{"compound": "[Ce(SO3)(H2O)7]⁺(aq)", "system": "square antiprismatic, doublet, ligand bound by 1 O; ligand, in any protonation state: sulfite", "method": "B3LYP-D4/C-PCM with 12 explicit outer waters", "avg. d(Ce–O_ligand) [Å]": 2.513, "Ce–water bond distance (avg.) [Å]": 2.597, "total number of HBs donated to the outer solvating waters": 11, "number of solute–outer water hydrogen bonds with the solute as acceptor": 9}